1. interstitial H near the Si(110)/SiO2 interface, bonded to 2 Si (charge +1) or 1 Si (charge -1), 7.5 Å into Si from interface 2: HISS (remark: one site in one model; shallow levels aren't counted) equilibrium trap charge state with E_F at E_v of Si 1 e, charge state of lowest formation energy at the Si conduction band minimum -1 e